Crystal & Symmetry & Case & Functional & Minimum anti-site pair energy [eV] \\
\hline
Fe2WO6 & #60 & elements: metals & r²SCAN+U & 0.50 \\